First-principles data

Formula & Space group & Method & Formation energy [eV/atom] \\
\hline
Pb2Bi2O5 & P21/c & MACE-MPA-0 (machine-learned potential) & -1.23 \\